LaCu4Al (Cmmm), (110) surface by r2SCAN meta-GGA → surface energy 1.27 J/m²
In₇MgRb₂ (#115) by r2SCAN+rVV10 → bulk modulus 32 GPa
α-arsenic telluride by r2SCAN+D4 → calculated band gap 0.54 eV [measured: band gap = 1.0 eV (monoclinic, 0 K)]
LiMn₄P₃O₁₂ (#62), hydrogen in an interstitial position (Hᵢ) by r2SCAN+U → binding energy of one added H atom -1.77 eV, volume that one added H atom takes up 2.1 Å³, change of the cell's net moment with one H atom added 1 μB
Ga₃Sc₂Nd₃O₁₂ garnet by r2SCAN meta-GGA → volume 12.9 Å³ per atom
V₇SiO₂₀ (#2), (100)-oriented surface, on: anion by r2SCAN+U → adsorption energy of H on an anion -2.75 eV
TiSiAs (P4/nmm) by r2SCAN meta-GGA → energy of formation -0.66 eV per atom
InGa3As4 (P-43m), (210) surface by r2SCAN meta-GGA → surface energy 0.86 J/m²
AcWN3 (P41), no spin by HSE06 hybrid DFT → energy of formation -1.00 eV per atom
ordered In₀.₅Ga₀.₅AlO₃ (#15) by DD-r2SCANH with spin-orbit coupling → excess of the least direct gap over the band gap by DD-r2SCANH 0.00 eV
Zr₂Ge₃ (#59), (110)-oriented surface by r2SCAN meta-GGA → surface energy 1.35 J/m²
Ga₄Ir₃Ru (#229), (110)-oriented surface by r2SCAN meta-GGA → surface energy 1.67 J/m²